Computed values

* BaBF5 (Amm2, no. 38): r2SCAN electron band mass 0.57 m₀
* V2TiC2 (11-20) surface (R-3m, no. 166), 5.9 Å film: r2SCAN density of states N(E) averaged over approximately E_F ± 0.2 eV 0.553 states/eV per atom
* Ga2Pd4ZrSc (P-6m2, no. 187), point defect Au_Pd (next to 3 Ga, 4 Pd, 3 Sc and 1 Zr), 1 in 16: r2SCAN a-axis lattice constant 4.290 Å, lattice constant c 8.581 Å, average distance from the dopant site to its 11 nearest neighbors 2.822 Å, relative change in volume per atom 0.517 %
* B20 AlPd, point defect Ir_Al, 1 in 16: optB88-vdW density of states N(E) averaged over approximately E_F ± 0.4 eV 0.373 states/eV per atom
* Sr2BN2F (Pnma), S substituting for N (6-fold site), 1 in 16: r2SCAN total spin moment per cell 1 μB, maximum spin magnetic moment on a single atom 0.093 μB
* Zn2Hg2MgTe5 (11-20) surface (R3m, no. 160), 4.5 Å film: HISS ionization potential 6.08 eV
* CuLuAs2 (P4/nmm, no. 129), point defect Co_Cu, 1 in 8: HSE06 substitution energy -0.07 eV
* FeRu3Sc4 (100) surface (I4/mmm, no. 139), 6.7 Å film: r2SCAN electron work function 4.16 eV
* YIr2O6 (P-31m), (11-20) surface, 10.4 Å film: PBEsol (remark: not the ground state; doubtful) γ_surf 1.37 J m-2
* In2AgNi3 (P-6m2, no. 187), point defect Zn_In (6-fold site), 1 in 12: BEEF-vdW (remark: doubtful: it includes the strain energy of another functional's geometry) substitution energy 0.39 eV
* FeTi2 (100) surface (I4/mmm, no. 139), 8.9 Å film: PBEsol γ_surf 2.63 J m-2
* Sc5YP6 (010) surface (C2/m, no. 12), 11.3 Å film: r2SCAN calculated bandgap energy 0.00 eV
* Li3SbS4 (I-42m, no. 121), point defect P_Sb, 1 in 8: r2SCAN substitution energy -0.54 eV
* Ga2NiHf6 (P-62m, no. 189), point defect Zr_Hf (14-fold site), 16.7% Zr: r2SCAN a-axis lattice constant 7.720 Å, lattice constant c 3.345 Å, average distance from the dopant site to its 2 nearest neighbors 2.589 Å, relative change in volume per atom 0.665 %
* ZnK2F4 (I4/mmm, no. 139), point defect Cl_F (6-fold site), 1 in 20: PBEsol substitution energy 2.41 eV
* ZnPt7Si2 (I4/mmm, no. 139), point defect Si_i×, 30-atom cell: MS-PBEl density of states N(E) averaged over approximately E_F ± 0.4 eV 0.384 states/eV per atom